C8N4S8 (space group P-1), gap: HSE06, wavelength: 589, thickness: 500 / an independent-particle absorption spectrum (r2SCAN+D4, shifted to HSE06's gap) / calculated height of the onset of absorption above the band gap: 0.12 eV / spread of the onset of absorption between polarisations: 0.23 eV / absorption coefficient at 589 nm: 29.75 per μm / limiting solar efficiency of a film 500 nm thick: 27.5 % / refractive index at 589 nm: 2.33 / birefringence at 589 nm: 1.770
orthorhombic Y(BH4)Br2 (space group I222), gap: G0W0, wavelength: 589, thickness: 500 / an independent-particle absorption spectrum (r2SCAN+rVV10, shifted to G0W0's gap) / calculated height of the onset of absorption above the band gap: 0.62 eV / spread of the onset of absorption between polarisations: 0.52 eV / absorption coefficient at 589 nm: 0.00 per μm / limiting solar efficiency of a film 500 nm thick: 0.0 % / refractive index at 589 nm: 1.79 / birefringence at 589 nm: 0.080
monoclinic BaSi5PN9 (space group Cm), gap: G0W0, wavelength: 589, thickness: 500 / an independent-particle absorption spectrum (r2SCAN, shifted to G0W0's gap) / calculated height of the onset of absorption above the band gap: 0.44 eV / refractive index at 589 nm: 1.98 / birefringence at 589 nm: 0.041
orthorhombic BaLuCuSe3 (space group Cmcm), gap: HSE06, wavelength: 589, thickness: 500 / an independent-particle absorption spectrum (r2SCAN, shifted to HSE06's gap) / calculated height of the onset of absorption above the band gap: 0.79 eV / refractive index at 589 nm: 2.73 / birefringence at 589 nm: 0.088